First-principles data

crystal & space group & method & remark & result & expt. \\
\hline
ScPd5As & P4/mmm & DFT-r2SCAN & - & a-axis resistivity at room temperature 21 uOhm cm; c-axis resistivity at room temperature 12 uOhm cm & - \\
NiP & Cmc21 & DFT-r2SCAN & - & a-axis resistivity at room temperature 78 uOhm cm; 300 K resistivity in the b direction 69 uOhm cm; c-axis resistivity at room temperature 28 uOhm cm & - \\
Ni3In2Sn & P6/mmm & PBEsol with spin–orbit coupling & - & a-axis resistivity at room temperature 20 uOhm cm; c-axis resistivity at room temperature 4.9 uOhm cm & - \\
Y₃As₂S & Immm & DFT-r2SCAN & - & a-axis resistivity at room temperature 17 uOhm cm; 300 K resistivity in the b direction 16 uOhm cm; c-axis resistivity at room temperature 17 uOhm cm & - \\
Pt₅MgAs & P4/mmm & DFT-r2SCAN & - & a-axis resistivity at room temperature 15 uOhm cm; c-axis resistivity at room temperature 16 uOhm cm & - \\
ZnPdIrCa₂ & Imm2 & PBEsol with spin–orbit coupling & - & a-axis resistivity at room temperature 13 uOhm cm; 300 K resistivity in the b direction 19 uOhm cm; c-axis resistivity at room temperature 15 uOhm cm & - \\
AlIn₂Sc₃ & P4/mmm & DFT-PBEsol & - & a-axis resistivity at room temperature 25 uOhm cm; c-axis resistivity at room temperature 48 uOhm cm & - \\
Ca2Ni2Rh & Immm & DFT-r2SCAN & - & a-axis resistivity at room temperature 9.4 uOhm cm; 300 K resistivity in the b direction 11 uOhm cm; c-axis resistivity at room temperature 47 uOhm cm & - \\
Ir₃ZrCa₂ & P6₃/mmc & DFT-r2SCAN & - & a-axis resistivity at room temperature 130 uOhm cm; c-axis resistivity at room temperature 65 uOhm cm & - \\
Ni₂ErP₂ & I4/mmm & DFT-r2SCAN & - & a-axis resistivity at room temperature 20 uOhm cm; c-axis resistivity at room temperature 13 uOhm cm & - \\
PtB & P-3m1 & PBEsol with spin–orbit coupling & - & a-axis resistivity at room temperature 14 uOhm cm; c-axis resistivity at room temperature 32 uOhm cm & - \\
Pd₅TiGe & P4/mmm & DFT-r2SCAN & - & a-axis resistivity at room temperature 24 uOhm cm; c-axis resistivity at room temperature 24 uOhm cm & - \\
Ti₅Ge₃ & P6₃/mcm & DFT-r2SCAN & - & a-axis resistivity at room temperature 76 uOhm cm; c-axis resistivity at room temperature 38 uOhm cm & resistivity = 163.9 μΩ cm (298 K) \\
Ca2Pt3CuSi4 & P-4m2 & PBEsol with spin–orbit coupling & - & a-axis resistivity at room temperature 23 uOhm cm; c-axis resistivity at room temperature 92 uOhm cm & - \\
Mo₂BC & Cmcm & DFT-r2SCAN & Its bands change steeply within kT of the Fermi level, as in a semimetal, so the values depend strongly on where the functional puts the bands' edges & a-axis resistivity at room temperature 35 uOhm cm; 300 K resistivity in the b direction 63 uOhm cm; c-axis resistivity at room temperature 37 uOhm cm & - \\
YMgRh & Pnma & DFT-r2SCAN & - & a-axis resistivity at room temperature 25 uOhm cm; 300 K resistivity in the b direction 21 uOhm cm; c-axis resistivity at room temperature 31 uOhm cm & - \\
Ga₅Pd & I4/mcm & DFT-r2SCAN & - & a-axis resistivity at room temperature 40 uOhm cm; c-axis resistivity at room temperature 12 uOhm cm & - \\
Y4TeS3 & P63/mmc & DFT-r2SCAN & - & a-axis resistivity at room temperature 48 uOhm cm; c-axis resistivity at room temperature 150 uOhm cm & - \\
Zr₄BN & Imma & DFT-r2SCAN & - & a-axis resistivity at room temperature 27 uOhm cm; 300 K resistivity in the b direction 35 uOhm cm; c-axis resistivity at room temperature 36 uOhm cm & - \\
C14 Mg₂Sr & P6₃/mmc & DFT-r2SCAN & - & a-axis resistivity at room temperature 22 uOhm cm; c-axis resistivity at room temperature 25 uOhm cm & - \\
Ni2Pt & Cmcm & DFT-PBEsol & - & a-axis resistivity at room temperature 3.4 uOhm cm; 300 K resistivity in the b direction 4.8 uOhm cm; c-axis resistivity at room temperature 4.9 uOhm cm & - \\
Nd2Zn5Sn & Cmcm & DFT-r2SCAN & - & a-axis resistivity at room temperature 34 uOhm cm; 300 K resistivity in the b direction 130 uOhm cm; c-axis resistivity at room temperature 64 uOhm cm & - \\
PtHoAs & P6₃/mmc & DFT-r2SCAN & - & a-axis resistivity at room temperature 49 uOhm cm; c-axis resistivity at room temperature 38 uOhm cm & - \\
Pt₅Mn & Cmmm & DFT-PBEsol & - & a-axis resistivity at room temperature 9.5 uOhm cm; 300 K resistivity in the b direction 13 uOhm cm; c-axis resistivity at room temperature 11 uOhm cm & - \\